monolayer ZrSe2 on a polar monolayer of CuBiP2Se6, √3×√3 on 1×1 cells, rotated by 30°, the polar layer strained to fit; r2SCAN+rVV10 (remark: not checked against measurements); biaxial strain Δa/a_0 of the CuBiP2Se6 sheet: 0.14 %; magnitude of the vacuum-level difference across a freestanding CuBiP2Se6 layer on this lattice: 0.288 V; biaxial strain Δa/a_0 of the ZrSe2 sheet: 0.00 %